DFT results

gas-phase reaction MoOF4 + SiH(NH2)3 → MoH(O)F3 + SiF(NH2)3, second reactant: a molecular model of a hydride on nitride; surface modeled: silicon nitride | r2SCAN-D4//ωB97X-D3(BJ) (remark: not checked against measurements; another of the model's groups binds in the highest saddle, which may lie too low) | activation enthalpy at 298 K relative to the separated reactants on the singlet surface: 10.0 kJ/mol
gas-phase reaction Ga(OMe)3 + H2O → Ga(OH)(OMe)2 + MeOH | ωB97M(2)//PBE0-D3(BJ) (remark: not checked against measurements; the saddle lies below the separated products; the reactants first form a complex; the barrier from the reactants' complex may be much higher) | single-step enthalpy barrier at 298 K from separated reactants: -33.2 kJ/mol
the gas-phase reaction Si(NHMe)(NMe2)3 → SiH(NMe2)3 + HN=CH2 | ωB97M(2)//PBE0-D3(BJ) (remark: not checked against measurements) | HTS − H_reactants at 298 K, single step: 332.0 kJ/mol
gas-phase reaction Zn(N(CH3)2)(C2H5) → ZnH(C2H5) + CH3NCH2 | RPBE//PBE0-D3(BJ) (remark: the same calculation in ωB97M-V missed its lab check on main-group barriers) | transition-state enthalpy relative to reactants at 298 K, one step: 161.1 kJ/mol
gas-phase abstraction Ni(EtCp)2 + H → Ni(cyclo[C(CHCH3)CHCHCHCH])(EtCp) + H2 | PBE0-D3(BJ)//ωB97X-D3(BJ) (remark: the same calculation in ωB97M-V missed its lab check on activation energies) | activation enthalpy ΔH‡ at 298 K for the doublet pathway from isolated reactants: 45.9 kJ/mol
gas-phase addition reaction of MoO2Cl2 with HI giving MoO(OH)Cl2I | CCSD(T)//ωB97X-D3(BJ) (remark: not checked against measurements; its basis overbinds saddles with such heavy atoms, so the barrier is probably too low) | activation enthalpy at 298 K relative to the separated reactants on the singlet surface: 67.4 kJ/mol
the gas-phase reaction AlMe2(StBu) → AlMe2(SH) + Me2C=CH2 | PBE0-D3(BJ) (remark: not checked against measurements) | HTS − H_reactants at 298 K, single step: 217.6 kJ/mol | activation entropy ΔS‡ at T = 298 K and p = 1 bar for a single step: 25 J/(mol K)
the gas-phase reaction Sn(acac)2 + H2O → Sn(OH)(acac) + Hacac, acac: acetylacetonato | r2SCAN-D4//PBE0-D3(BJ) (remark: not checked against measurements; the barrier from the reactants' complex may be much higher) | single-step enthalpy barrier at 298 K from separated reactants: 58.3 kJ/mol
gas-phase reaction Sb(OtBu)3 + NH3 → Sb(NH2)(OtBu)2 + tBuOH | ωB97M-V//PBE0-D3(BJ) (remark: not checked against measurements; the barrier from the reactants' complex may be much higher) | single-step enthalpy barrier at 298 K from separated reactants: 55.8 kJ/mol | one-step Gibbs free energy barrier at 298 K and 1 bar relative to the separated reactants: 103 kJ/mol | one-step Gibbs free energy barrier at 500 K and 1 bar relative to the separated reactants: 135 kJ/mol | one-step Gibbs free energy barrier at 700 K and 1 bar relative to the separated reactants: 167 kJ/mol
the gas-phase silylation Hf(CH3O)4 + Si2H6 → Hf(CH3O)3(SiH3) + SiH3OCH3 | r2SCAN-D4//ωB97X-D3(BJ) (remark: not checked against measurements; the saddle lies below the separated products) | activation enthalpy at 298 K relative to the separated reactants on the singlet surface: 71.5 kJ/mol
vapor-phase conversion of Rh(CH2CHCH2)(CO)2 into Rh(CH2CHCH2)(SiH3)2(CO)2 via Si2H6 oxidative addition | PBE0-D3(BJ)//ωB97X-D3(BJ) (remark: the same calculation in ωB97M-V missed its lab check on activation energies) | activation enthalpy at 298 K relative to the separated reactants on the singlet surface: 24.5 kJ/mol
gas-phase reaction AlH2(N(CH3)2) → AlH3 + CH3NCH2 | rev-vdW-DF2//PBE0-D3(BJ) (remark: the same calculation in ωB97M-V missed its lab check on main-group barriers; the saddle lies below the separated products) | transition-state enthalpy relative to reactants at 298 K, one step: 140.2 kJ/mol
the gas-phase reaction Sn(OMe)2 → SnH(OMe) + HCHO | ωB97M-V//PBE0-D3(BJ) (remark: not checked against measurements; the saddle lies below the separated products) | HTS − H_reactants at 298 K, single step: 142.7 kJ/mol | single-step Gibbs free energy barrier at 298 K and 1 bar: 142 kJ/mol | single-step Gibbs free energy barrier at 500 K and 1 bar: 141 kJ/mol | single-step Gibbs free energy barrier at 700 K and 1 bar: 140 kJ/mol
the gas-phase reaction SiPh(OMe)3 → SiHPh(OMe)2 + HCHO | ωB97M(2)//PBE0-D3(BJ) (remark: not checked against measurements) | HTS − H_reactants at 298 K, single step: 309.3 kJ/mol
the gas-phase reaction GeEt4 + H2O → GeEt3(OH) + C2H6 | CCSD(T)//PBE0-D3(BJ) (remark: not checked against measurements; the barrier from the reactants' complex may be much higher) | single-step enthalpy barrier at 298 K from separated reactants: 218.7 kJ/mol
gas-phase reaction AsH2Me → AsH + CH4 | PBE0-D3(BJ) (remark: not checked against measurements; the products need a change of spin) | HTS − H_reactants at 298 K, single step: 201.9 kJ/mol | activation entropy ΔS‡ at T = 298 K and p = 1 bar for a single step: 6 J/(mol K)
gas-phase reaction Al(CH3)ClI → AlI + CH3Cl | r2SCAN+rVV10//PBE0-D3(BJ) (remark: the same calculation in ωB97M-V missed its lab check on main-group barriers) | transition-state enthalpy relative to reactants at 298 K, one step: 405.2 kJ/mol
gas-phase protolysis Ir(acac)(cod) + N2H4 → Ir(NH2NH)(cod) + Hacac, Hacac: acetylacetone (enol), acac: acetylacetonate, cod: 1,5-cyclooctadiene | ωB97M-V//ωB97X-D3(BJ) (remark: this method missed its lab check on activation energies; the saddle lies below the separated products) | activation enthalpy at 298 K relative to the separated reactants on the singlet surface: 77.1 kJ/mol
gas-phase ligand-exchange reaction MoF6 + BH3 → MoHF5 + BH2F | PW6B95-D3(BJ)//ωB97X-D3(BJ) (remark: not checked against measurements) | activation enthalpy at 298 K relative to the separated reactants on the singlet surface: 18.7 kJ/mol
the gas-phase reaction Al(CH3CH(CH3)O)I2 → AlHI2 + CH3C(CH3)O | PBE0-D3(BJ) (remark: the same calculation in ωB97M-V missed its lab check on main-group barriers; the saddle lies below the separated products) | transition-state enthalpy relative to reactants at 298 K, one step: 112.3 kJ/mol | one-step entropy of activation (298 K, 1 bar): -10 J/(mol K)
gas-phase reaction SiH3(NMe2) + HF → SiH2F(NMe2) + H2 | ωB97M(2)//PBE0-D3(BJ) (remark: not checked against measurements; the barrier from the reactants' complex may be much higher) | single-step enthalpy barrier at 298 K from separated reactants: 105.8 kJ/mol
gas-phase ligand-exchange reaction Zn(CH3)2 + Si2H6 → ZnH(CH3) + CH3SiH2SiH3 | PBE0-D3(BJ)//ωB97X-D3(BJ) (remark: not checked against measurements) | activation enthalpy at 298 K relative to the separated reactants on the singlet surface: 127.8 kJ/mol
gas-phase reaction Zn(C2H5)2 + HCl → Zn(C2H5)Cl + C2H6 | PW6B95-D3(BJ)//ωB97X-D3(BJ) (remark: the same calculation in ωB97M-V missed its lab check on activation energies) | activation enthalpy at 298 K relative to the separated reactants on the singlet surface: 19.1 kJ/mol
gas-phase silylation Co(tmeda)Cl2 + SiH4 → Co(tmeda)(SiH3)Cl + HCl, tmeda: tetramethylethylenediamine | PW6B95-D3(BJ)//ωB97X-D3(BJ) (remark: not checked against measurements; the saddle lies below the separated products) | ΔH‡(298 K) from separated reactants on the quartet surface: 146.5 kJ/mol